Formula  Symmetry  Functional  Mean distance from Sb to its 3 nearest neighbours [Å]  Mean distance from As to its 3 nearest neighbours [Å]
Sb2As2Te3  Pm, No. 6  rev-vdW-DF2  2.900  2.832